Computed values

HSE06 hybrid DFT predicts that the point defect I_Se (site 1 of 7) in a sheet of In2Ga6Se7S (substituted fraction x = 1/14) has a computed largest Eg near the Fermi energy of 1.802 eV and a computed occupied-unoccupied gap of 0.000 eV.